DFT results

At the DFT (r2SCAN) level, an O atom (bonded to 2 In and 1 Ga; 3.81 Å from the defect) at interstitial H (charge -1; as H on metal; nearest metals Ga at 1.6 Å, In at 2.1 Å, Ga at 3.0 Å, Ga at 3.1 Å and Ga at 3.4 Å) in amorphous In-Ga-O with In:Ga = 2:1 (remark: such values missed their lab check; a learned potential made the glass; usually not the lowest form at this charge) shows a quadrupole coupling C_Q of ¹⁷O of 6.14 MHz and a field-gradient asymmetry η of 0.81.